* monoclinic ZrO2 (P21/c), calcium–vacancy complex (CaZr–VO), charge state -2, at the O site coordinated by 3 Zr at 2.05–2.16 Å: DFT (r2SCAN) (remark: such values missed their lab check, which had only other elements) Zr 3d binding energy shift relative to defect-free bulk in the initial-state approximation (single atom 2.7 Å from the defect centre) -1.05 eV, Zr 3d binding energy shift relative to defect-free bulk in the initial-state approximation (single atom 2.9 Å from the defect centre) -0.82 eV, Zr 3d binding energy shift relative to defect-free bulk in the initial-state approximation (single atom 3.4 Å from the defect centre) -0.50 eV